Calculations on WHCl5(ads) on W(110) with optB88-vdW//rev-vdW-DF2 (remark: the same calculation in rev-vdW-DF2 missed its lab check; a pose with a barely broken bond is lower; some starts fell apart, so it may be short-lived) yield an energy of formation from W(s), HCl(g) and H2(g) of -6.06 eV.
With harmonic transition-state theory on optB88-vdW//rev-vdW-DF2, we obtain for RuO(CH3)F3* + H* -> RuOF3* + CH4* on Ru (0001) (remark: the same calculation in rev-vdW-DF2 missed its lab check on barriers; a much lower path may exist; the saddle is mainly another motion than the bond's breaking) a log10 of the site-normalized forward rate constant in s⁻¹ at unit coverages, 200 °C of 0.7, a log10 of the site-normalized forward rate constant in s⁻¹ at unit coverages, 300 °C of 3.0, a log10 of the site-normalized forward rate constant in s⁻¹ at unit coverages, 400 °C of 4.5 and a log10 of the reverse rate constant in s⁻¹ at 300 °C, per site at unit coverages of -0.9.
With harmonic transition-state theory on optB88-vdW//rev-vdW-DF2, we obtain for the surface reaction C2H5_ads → C2H4_ads + H_ads on Al3Sc(111), Al/Sc termination (remark: the same calculation in rev-vdW-DF2 missed its lab check on barriers) a base-10 logarithm of the forward reaction rate constant in s⁻¹ at 200 °C of 6.5, a base-10 logarithm of the forward reaction rate constant in s⁻¹ at 300 °C of 7.8, a base-10 logarithm of the forward reaction rate constant in s⁻¹ at 400 °C of 8.7 and a log10 of the reverse rate constant in s⁻¹ at 300 °C, per site at unit coverages of 6.8.
Calculations on the reaction Ru(tmm)(CO)3 → Ru(tmm)(CO)2* + CO* (Ru(tmm)(CO)3 = tricarbonyl(trimethylenemethane)ruthenium) at a full inhibitor layer of iodoethane (bound by EtI → C2H5* + I*; 2.7 per nm²) on Cu (111), bare (1.48 nm² periodic slab, gas held at 10 Pa) with transition-state theory on r2SCAN+rVV10 (remark: not checked against measurements; from a constrained structure, not a true saddle; with estimated vibrations) yield an Arrhenius activation energy of the surface reaction starting from the adsorbed state at 250 °C of 1.22 eV, a log10(A / s⁻¹) for the reaction from the adsorbed state at 250 °C of 13.0, a log10 k_fwd (k_fwd in s⁻¹, adsorbed reactant) at 250 °C of 1.3, a common logarithm of the rate coefficient for the reverse process (per second) at 250 °C of 4.7 and a log₁₀ of the forward reaction rate per surface site (s⁻¹) at 250 °C, back reaction ignored of -8.7.